Simulation summary

4H-carborundum, In(Si) defect, 4H polytype, charge 0, spin 1/2, on the hexagonal site of Si, about C1 symmetry, nucleus: C with 4 Si at 1.88 to 1.89 Å, 5.93 Å from the atom with the most spin by r2SCAN on HSE06 geometries => Voronoi spin population of the atom 0.074 electrons
diamond cubic Si (Fd-3m), Mg on Si's site, charge 0, spin 1, about C3v symmetry, nucleus: Si with 3 Si at 2.33 Å and 1 Mg at 2.49 Å, 4.18 Å from the atom with the most spin by r2SCAN on HSE06 geometries => Voronoi spin population of the atom 0.010 electrons
monoclinic hafnium(IV) oxide, Mg(Hf)–N(O) complex, charge +2, spin 1/2, on the O site with 3 Hf at a mean 2.08 Å, about C1 symmetry, nucleus: Hf with 7 O at 2.04 to 2.25 Å, 3.06 Å from the atom with the most spin by DD-PBE0 on HSE06 geometries => Voronoi spin population of the atom 0.012 electrons
β-trisilicon tetranitride (P63/m), P(Si)–Vac(N) complex, charge -3, spin 1/2, on the N site with 3 Si at a mean 1.74 Å, about Cs symmetry, nucleus: Si with 4 N at 1.62 to 1.77 Å, 3.41 Å from the atom with the most spin by PBEsol on HSE06 geometries (remark: its atoms moved far from the named sites) => Voronoi spin population of the atom 0.002 electrons